{"formula": "Co diffusion along the Σ19 (331)[1-10] symmetric tilt grain boundary in fcc Cu", "xc": "r2SCAN", "remark": "this method missed its lab check", "vacancy-mediated migration barrier of substitutional Co on Cu sites along [1-10], as an Co–vacancy pair [eV]": 0.37, "vacancy-mediated migration barrier of substitutional Co on Cu sites along [11-6], as an Co–vacancy pair [eV]": 0.47, "Em of the Co interstitial/interstitialcy along [1-10] [eV]": 0.49, "Em of the Co interstitial/interstitialcy along [11-6] [eV]": 0.65}